Calculated properties

Fd-3m NdMg2(110) on P63/mmc Li3P(10-11) by r²SCAN+rVV10 → shortest distance across 2.72 Å, interface dipole 0.849 eV
rutile RuO2(110)/tetragonal InGaAs2(100) [zincblende (110)] interface by r²SCAN+rVV10 → shortest distance across 1.85 Å, interface dipole 0.915 eV
cubic TiN(100)/X1-La2SiO5(010) interface by r²SCAN+rVV10 → shortest distance across 2.00 Å, interface dipole 0.911 eV
hexagonal Ti(0001)/cubic GaSb(111)B interface, lattice match 3 by r²SCAN+rVV10 → shortest distance across 2.72 Å, interface dipole -0.394 eV
cubic VH2(111)/hexagonal Li3As(0001) interface, lattice match 2 by r²SCAN+rVV10 → shortest distance across 1.75 Å, interface dipole 1.63 eV
fcc Au(111)/rhombohedral CaSnF6(11-20) interface, lattice match 2 by r²SCAN+rVV10 → shortest distance across 2.50 Å, interface dipole 0.263 eV
hexagonal WN(10-10)/zinc-blende AlSb(100) interface, lattice match 2 by r²SCAN+rVV10 → shortest distance across 1.91 Å, interface dipole 0.00829 eV
cubic C(111)/cubic Mg3NF3(100) interface by r²SCAN+rVV10 → shortest distance across 1.59 Å
hexagonal Ti(0001)/rock-salt LiI(100) interface, lattice match 2 by r²SCAN+rVV10 → shortest distance across 2.80 Å, interface dipole 2.48 eV
bcc K(100)/rock-salt LiF(100) interface by r²SCAN+rVV10 → shortest distance across 3.09 Å, interface dipole 0.937 eV
Fm-3m TiN(100) on Pm-3m RbCaF3(100) by r²SCAN+rVV10 → shortest distance across 2.33 Å, interface dipole 2.18 eV
hexagonal Ti(0001)/cubic BAs(111)A interface, lattice match 2 by r²SCAN+rVV10 → shortest distance across 2.15 Å, interface dipole 0.833 eV
Im-3m K(110) on Pbam Ca2SnO4(111) by r²SCAN+rVV10 → shortest distance across 2.57 Å, interface dipole -0.0310 eV
hexagonal Nb2AlC(0001)/cubic ZnS(110) interface by r²SCAN+rVV10 → shortest distance across 2.51 Å, interface dipole 0.755 eV
Im-3m Mo(111) on Fm-3m CaF2(111) by r²SCAN+rVV10 → shortest distance across 2.29 Å, interface dipole 1.12 eV
bcc Ta(110)/rhombohedral GeTe(11-20) interface by r²SCAN+rVV10 → shortest distance across 2.54 Å, interface dipole 0.152 eV